| Formula | Space group | Method | Remark | Birefringence (extraordinary less ordinary index) |
|---|---|---|---|---|
| ordered Sc0.25Ga0.25Al0.5N | R3m, No. 160 | PBEsol | - | -0.064 |
| zinc-blende LiI | - | LDA | - | 0.000 |
| ordered SrSe0.75S0.25 | Pm-3m, No. 221 | PBEsol | - | 0.000 |
| BeZnS2 | P3m1, No. 156 | PBEsol | doubtful | 0.065 |